Simulation summary

formula; symmetry; theory; result
YRu2B2; I4/mmm; DFT-r2SCAN; "interband contribution to ε2 at 3 eV 9.5; interband contribution to ε2 at 5 eV 9.1"
TiPt2Cu; Pmmn; DFT-r2SCAN; "interband contribution to ε2 at 0.5 eV 26; interband contribution to ε2 at 0.75 eV 32; interband contribution to ε2 at 1 eV 27; interband contribution to ε2 at 1.25 eV 35; interband contribution to ε2 at 1.5 eV 29; interband contribution to ε2 at 2 eV 29"
BaMgPdAg; R3m; DFT-r2SCAN; "interband contribution to ε2 at 3 eV 6.4; interband contribution to ε2 at 5 eV 2.6"
La2InSn8; P4/mmm; DFT-r2SCAN; "interband contribution to ε2 at 3 eV 12; interband contribution to ε2 at 5 eV 5.6"
BaAgAl; C2/m; DFT-r2SCAN; "interband contribution to ε2 at 3 eV 10; interband contribution to ε2 at 5 eV 3.3"
Au2RhIn; P4/mmm; DFT-r2SCAN; "interband contribution to ε2 at 3 eV 16; interband contribution to ε2 at 5 eV 8.0"
AgAu2Zn; Cmmm; DFT-r2SCAN; "interband contribution to ε2 at 0.5 eV 109; interband contribution to ε2 at 0.75 eV 50; interband contribution to ε2 at 1 eV 25; interband contribution to ε2 at 1.25 eV 12; interband contribution to ε2 at 1.5 eV 8.0; interband contribution to ε2 at 2 eV 5.9"
Hf2TaFe; P4/mmm; DFT-r2SCAN; "interband contribution to ε2 at 3 eV 17; interband contribution to ε2 at 5 eV 12"
Ta4Nb4W; I4/mmm; DFT-r2SCAN; "interband contribution to ε2 at 0.5 eV 129; interband contribution to ε2 at 0.75 eV 40; interband contribution to ε2 at 1 eV 15; interband contribution to ε2 at 1.25 eV 11; interband contribution to ε2 at 1.5 eV 12; interband contribution to ε2 at 2 eV 14"
YPdIn5; P4/mmm; DFT-r2SCAN; "interband contribution to ε2 at 0.5 eV 42; interband contribution to ε2 at 0.75 eV 32; interband contribution to ε2 at 1 eV 31; interband contribution to ε2 at 1.25 eV 30; interband contribution to ε2 at 1.5 eV 30; interband contribution to ε2 at 2 eV 28"
Y3Pd4Sn; Pm; DFT-r2SCAN; "interband contribution to ε2 at 3 eV 10; interband contribution to ε2 at 5 eV 7.0"
CrFe; Cmme; DFT-r2SCAN; "interband contribution to ε2 at 0.5 eV 94; interband contribution to ε2 at 0.75 eV 80; interband contribution to ε2 at 1 eV 58; interband contribution to ε2 at 1.25 eV 43; interband contribution to ε2 at 1.5 eV 37; interband contribution to ε2 at 2 eV 32"